| formula | space group | functional | remark | result |
|---|---|---|---|---|
| CrNb3(PO4)6 | R3, No. 146 | r2SCAN+U and HSE06 | signs depend on the cell's orientation | piezoelectric strain constant d11 0.1 pC/N; piezoelectric strain constant d14 1.3 pC/N; piezoelectric strain constant d15 1.9 pC/N; piezoelectric strain constant d22 0.6 pC/N; piezoelectric strain constant d31 0.9 pC/N; piezoelectric strain constant d33 -1.6 pC/N |
| Co3CrSe4 | P-43m, No. 215 | r2SCAN+U and HSE06 | signs depend on the cell's orientation | piezoelectric strain constant d31 -2.0 pC/N; piezoelectric strain constant d32 3.4 pC/N; piezoelectric strain constant d33 2.2 pC/N; piezoelectric strain constant d35 13.6 pC/N |
| GeO2 (germanium dioxide) | C2, No. 5 | r2SCAN meta-GGA | signs depend on the cell's orientation | piezoelectric strain constant d34 8.4 pC/N; piezoelectric strain constant d36 2.5 pC/N |
| Be2Sn2AsP3 | C2, No. 5 | r2SCAN meta-GGA | signs depend on the cell's orientation | piezoelectric strain constant d14 -0.3 pC/N; piezoelectric strain constant d16 0.6 pC/N; piezoelectric strain constant d21 0.2 pC/N; piezoelectric strain constant d22 -0.1 pC/N; piezoelectric strain constant d23 -0.6 pC/N; piezoelectric strain constant d25 -0.5 pC/N |
| NiInGaF6 | P312, No. 149 | r2SCAN+U and HSE06 | signs depend on the cell's orientation | piezoelectric strain constant d14 -3.1 pC/N; piezoelectric strain constant d22 0.2 pC/N |
| MnSb3(PO4)6 | P1, No. 1 | r2SCAN+U and HSE06 | signs depend on the cell's orientation | piezoelectric strain constant d31 0.3 pC/N; piezoelectric strain constant d32 0.1 pC/N; piezoelectric strain constant d33 -0.5 pC/N; piezoelectric strain constant d34 -1.2 pC/N; piezoelectric strain constant d35 0.7 pC/N; piezoelectric strain constant d36 0.4 pC/N |
| KLaP4O12 (potassium lanthanum tetraphosphate) | P21, No. 4 | r2SCAN meta-GGA | signs depend on the cell's orientation | piezoelectric strain constant d34 3.6 pC/N; piezoelectric strain constant d36 1.4 pC/N |
| ZnGaAlTe4 | I-4 | r2SCAN+rVV10 and r2SCAN | signs depend on the cell's orientation | piezoelectric strain constant d14 1.4 pC/N; piezoelectric strain constant d15 0.9 pC/N; piezoelectric strain constant d31 0.7 pC/N; piezoelectric strain constant d36 2.6 pC/N |